r2SCAN+D3(BJ) gives silicon(II) sulfide (Cmc21, no. 36) a theoretical direct gap Eg,dir of 0.403 eV.

HSE06 predicts that foordite tin niobate (-3.6% [100] uniaxial strain) has a theoretical direct gap Eg,dir of 2.580 eV.